Calculated properties

Q: What does r²SCAN+rVV10 give for SrAg2PbCl6 (R-3) (-0.75% axial strain in the [1-100] direction)?
A: The calculated min. direct gap is 3.886 eV.

Task: estimate the DFT (PBEsol) result for ZrVWSi6 (Fmm2).
Answer: formation energy -0.4 eV/atom